Computed values

Compound	Symmetry	Method	Remark	Result
rhombohedral Ta5Cr2	R-3m	PET-OMat-S (machine-learned potential)	-	G_VRH 52.49 GPa; Hill-averaged Young's modulus 144.7 GPa; elastic stiffness coefficient c11 261.2 GPa; elastic stiffness coefficient c12 170.5 GPa; elastic stiffness coefficient c13 159.3 GPa; elastic stiffness coefficient c33 283.8 GPa
orthorhombic Mn3Co3Ni2	Immm	HSE12s	-	calculated bandgap energy 0.00 eV
sillenite Bi12ZrO20	-	MS1	doubtful: it includes the strain energy of another functional's geometry	enthalpy of formation -1.35 eV per atom
orthorhombic Lu9ZnGa2	Cmmm	SevenNet-0 (machine-learned potential)	doubtful: it relaxed to a cell whose proportions differ from the given one's by over 8%	enthalpy of formation -0.24 eV per atom
Tl3CdBi	P21/m	BEEF-vdW	doubtful	mean density of states in a window of roughly ±0.2 eV centred on E_F 0.478 states/eV per atom
cubic CaLi	Pm-3m	HSE12s+SOC	-	calculated bandgap energy 0.00 eV
LaMgPO	R-3m	DFT-PBEsol	-	V/N 19.3 Å³/atom
tetragonal VCu	P4/mmm	LDA (VWN)	-	mean density of states in a window of roughly ±0.2 eV centred on E_F 1.228 states/eV per atom; Fermi velocity averaged over the Fermi surface 3.775 10⁵ m/s